Computed values

MACE-MPA-0 (machine-learned potential) run on Al4PBiSb2 (space group I-42m) finished: elastic constant C44 = 32.09 GPa, Poisson's ratio (Hill average) = 0.317, longitudinal speed of sound in a polycrystal = 4.493 km/s, transverse speed of sound in a polycrystal = 2.326 km/s, elastic Debye temperature = 255.3 K